{"compound": "YSbS3", "space_group": "P21/m", "method": "r2SCAN+rVV10 and r2SCAN", "ν of the strongest IR band [1/cm]": 195, "intensity of the strongest IR band [km/mol]": 774, "total intensity of the IR-active modes [km/mol]": 3380, "highest polar LO phonon frequency [1/cm]": 332}
{"compound": "Ba3CuPtO6", "space_group": "C2/c", "method": "r2SCAN and HSE06", "ν of the strongest IR band [1/cm]": 438, "intensity of the strongest IR band [km/mol]": 1002, "total intensity of the IR-active modes [km/mol]": 6282, "highest polar LO phonon frequency [1/cm]": 599}
{"compound": "SnGeO3", "space_group": "R-3", "method": "r2SCAN+rVV10 and r2SCAN", "ν of the strongest IR band [1/cm]": 498, "intensity of the strongest IR band [km/mol]": 2265, "total intensity of the IR-active modes [km/mol]": 4193, "highest polar LO phonon frequency [1/cm]": 730}
{"compound": "BaSrTi2N4", "space_group": "P4mm", "method": "r²SCAN", "ν of the strongest IR band [1/cm]": 391, "intensity of the strongest IR band [km/mol]": 10176, "total intensity of the IR-active modes [km/mol]": 14743, "highest polar LO phonon frequency [1/cm]": 836}